Computed values

[LAK] zinc blende gallium nitride (F4̄3m, #216), (1 1 0) surface plane, film thickness 9.7 Å (remark: doubtful: it includes the strain energy of another functional's geometry): surface energy = 1.93 J/m2
[MEAM (force field)] Fe₅Co₂ (C2/m, #12), (1 1 0) surface plane, film thickness 3.8 Å: surface energy = 2.35 J/m2